Simulation summary

Q: What does r2SCAN+D4 give for Pt5Ag7 in Pm, No. 6?
A: The shear modulus is 51 GPa and the Young's modulus is 140 GPa.

Q: What does r2SCAN give for Zr2ZnN in Cmcm, No. 63?
A: The shear modulus is 93 GPa and the Young's modulus is 232 GPa.

Q: What does r2SCAN give for MgMnTe2 in I-42d, No. 122?
A: The shear modulus is 13 GPa and the Young's modulus is 35 GPa.

Task: estimate the r2SCAN+rVV10 result for La3CuSiSe7 in P6_3, No. 173.
Answer: shear modulus 31 GPa and Young's modulus 80 GPa

Task: estimate the r2SCAN result for Ac3S4 in Cmmm, No. 65.
Answer: shear modulus 26 GPa and Young's modulus 66 GPa

Q: What does r2SCAN+rVV10 give for Tl8S3Cl2 in C2/m?
A: The shear modulus is 7 GPa and the Young's modulus is 18 GPa.

Task: estimate the r2SCAN+rVV10 result for Li2BaTe2 in I4/mmm, No. 139.
Answer: shear modulus 19 GPa and Young's modulus 48 GPa

Task: estimate the r2SCAN+rVV10 result for Ag2HgSnTeS3 in Cm, No. 8.
Answer: shear modulus 13 GPa and Young's modulus 35 GPa

Q: What does r2SCAN give for AuSbF6 in P-1?
A: The shear modulus is 5 GPa and the Young's modulus is 14 GPa.

Task: estimate the r2SCAN result for Zr8GeSi7 in P-1, No. 2.
Answer: shear modulus 96 GPa and Young's modulus 236 GPa

Q: What does r2SCAN give for Sm3Mg2In in P4/mmm, No. 123?
A: The shear modulus is 23 GPa and the Young's modulus is 58 GPa.

Q: What does PBEsol give for β-diniobium nitride?
A: The shear modulus is 140 GPa and the Young's modulus is 360 GPa.

Q: What does r2SCAN give for CuScTe2 in R3m, No. 160?
A: The shear modulus is 26 GPa and the Young's modulus is 67 GPa.

Q: What does PBEsol give for ilmenite-type sodium niobium oxide in R-3, No. 148?
A: The shear modulus is 40 GPa and the Young's modulus is 103 GPa.

Q: What does r2SCAN give for ThCr2B6 in Immm, No. 71?
A: The shear modulus is 223 GPa and the Young's modulus is 517 GPa.

Q: What does r2SCAN give for Ca3NbO6 in Cmc2_1, No. 36?
A: The shear modulus is 33 GPa and the Young's modulus is 86 GPa.

Q: What does r2SCAN+rVV10 give for Rb2HfS4 in Pbca, No. 61?
A: The shear modulus is 14 GPa and the Young's modulus is 35 GPa.

Task: estimate the r2SCAN result for CeB2C in R-3m, No. 166.
Answer: shear modulus 125 GPa and Young's modulus 296 GPa

Task: estimate the r2SCAN result for MgAl6O10 in Cm, No. 8.
Answer: shear modulus 112 GPa and Young's modulus 286 GPa

Q: What does r2SCAN give for La3HgO in Pm-3m?
A: The shear modulus is 35 GPa and the Young's modulus is 91 GPa.

Q: What does r2SCAN give for cubic Laves phase lanthanum dialuminide?
A: The shear modulus is 48 GPa and the Young's modulus is 118 GPa.

Task: estimate the r2SCAN result for Ga7AlP8 in F-43m, No. 216.
Answer: shear modulus 57 GPa and Young's modulus 140 GPa

Q: What does r2SCAN+rVV10 give for Pt2SnBi3 in Pm, No. 6?
A: The shear modulus is 35 GPa and the Young's modulus is 95 GPa.

Task: estimate the r2SCAN result for V3InN in Pm-3m, No. 221.
Answer: shear modulus 73 GPa and Young's modulus 185 GPa